Computed values

* cubic Mg2Ag6B (Fm-3m): PET-MAD-S 1.6 (machine-learned potential) shear modulus (Hill average) 9.95 GPa, Young's modulus (Hill average) 28.73 GPa, elastic constant C11 103.1 GPa, elastic constant C12 76.59 GPa, elastic constant C44 8.19 GPa, Poisson's ratio (Hill average) 0.444
* CdHg3S3Se (R3m): Stillinger-Weber (force field) shear modulus (Hill average) 26.10 GPa, Young's modulus (Hill average) 68.67 GPa, elastic constant C11 100.2 GPa, elastic constant C12 44.36 GPa, elastic constant C13 41.42 GPa, elastic constant C33 104.0 GPa
* orthorhombic B2NP (Pmn21): GGA-PBEsol shear modulus (Hill average) 204.4 GPa, Young's modulus (Hill average) 472.1 GPa, Poisson's ratio (Hill average) 0.155, Vickers hardness (empirical estimate) 30.86 GPa, longitudinal speed of sound in a polycrystal 12.44 km/s
* tetragonal CsRbNa2Se2 (P4mm): PET-MAD-S 1.6 (machine-learned potential) shear modulus (Hill average) 10.50 GPa, Young's modulus (Hill average) 26.90 GPa, elastic constant C11 39.53 GPa, elastic constant C12 6.35 GPa, elastic constant C13 15.97 GPa, elastic constant C33 28.38 GPa
* trigonal Ca3SeTe2 (P-3m1): MACE-MPA-0 (machine-learned potential) shear modulus (Hill average) 26.61 GPa, Young's modulus (Hill average) 64.89 GPa, elastic constant C11 72.95 GPa, elastic constant C12 20.78 GPa, elastic constant C13 23.15 GPa, elastic constant C33 66.49 GPa
* tetragonal FePt2Cd (P4/mmm): PET-OMat-S (machine-learned potential) shear modulus (Hill average) 55.81 GPa, Young's modulus (Hill average) 149.4 GPa, elastic constant C11 227.5 GPa, elastic constant C12 89.16 GPa, elastic constant C13 134.3 GPa, elastic constant C33 224.3 GPa
* Pd3Ni3CuAu2In3 (P-1): GGA-PBEsol shear modulus (Hill average) 61.61 GPa, Young's modulus (Hill average) 164.6 GPa, highest zone-centre vibration of the computed cell 222.3 cm⁻¹, energy of mixing from PdNiAuIn and PdNiCuIn in the Pmmm structure 7.880 meV/atom, Poisson's ratio (Hill average) 0.336, longitudinal speed of sound in a polycrystal 4.536 km/s
* trigonal Ca2ZnO3 (P-3m1): rigid-ion Morse (force field) shear modulus (Hill average) 54.50 GPa, Young's modulus (Hill average) 143.7 GPa, elastic constant C11 178.7 GPa, elastic constant C12 112.0 GPa, elastic constant C13 92.95 GPa, elastic constant C33 232.8 GPa